DFT results

Na₂GeMoN₄ (I4̄)
functional: PET-OMat-S (machine-learned potential)
bulk modulus B: 78 GPa